compound; functional; distance to the nearest Fe atom (at its lowest site) [Å]; height above the clean surface's outermost atom (at its lowest site) [Å]; Bader charge (at its lowest site) [e]; magnitude of its Hirshfeld spin moment (at its lowest site) [μB]
a single Na adatom on Fe(100); RPBE; 3.18; 2.56; 0.70; 0.06